PBEsol predicts that rhombohedral AlGaIn2P4 [R3m] (+1.6% biaxial strain in the (0001) plane) has a harmonic average of the effective mass of holes over crystal directions of 0.191 m₀, an energy difference ΔE with respect to the unstrained lattice of 5.420 meV per atom and a mean biaxial stress (tension positive) of 2.377 GPa.